Simulation summary

We ran MACE-MPA-0 (machine-learned potential) on tetragonal Ba₂ZnN₂ (space group I4/mmm, no. 139) ((100) in-plane biaxial strain of -2%) and found that its lowest Γ-point phonon frequency excluding acoustic modes (imaginary reported as negative) is 73.48 cm⁻¹.
We ran SevenNet-0+D3(BJ) (machine-learned potential) on W4S5Te3 (space group Pm) and found that its lowest Γ-point phonon frequency excluding acoustic modes (imaginary reported as negative) is 12.59 cm⁻¹.
We ran DFT (PBEsol) on a sheet of ZrTe₂ (zirconium(IV) telluride) (ε_xx = +1%, other strain components zero, x ∥ shortest lattice vector) (remark: without LO-TO splitting) and found that its highest phonon wavenumber at q = 0 (without LO–TO splitting) is 213 cm⁻¹.
We ran HSE06@PBE on monoclinic GeSi₂O₆ (space group C2, no. 5) (ε = +3% along [100], all other strain components zero) and found that its calculated minimum direct energy gap is 6.558 eV.
We ran DFT (PBEsol) on rhombohedral TiTaC₂ (space group R-3m, no. 166) and found that its formation enthalpy is -0.9 eV per atom.
When monoclinic FeCoW₂O₈ (space group P2, no. 3) ((001) in-plane biaxial strain of +3%) is calculated with MACE-MPA-0 (machine-learned potential), the volume per atom is 12 Å³ per atom.
We ran CHGNet 0.3.0 (machine-learned potential) on monoclinic Ta₂TiC₃ (space group C2/m, no. 12) (-4.5% uniaxial strain parallel to [100]) and found that its volume per atom is 11 Å³ per atom.
When rhombohedral Hf₃Ti₂CN₄ (space group R3m, no. 160) is calculated with AM05, the density of states within about 0.2 eV of the Fermi energy is 0.338 states/eV per atom.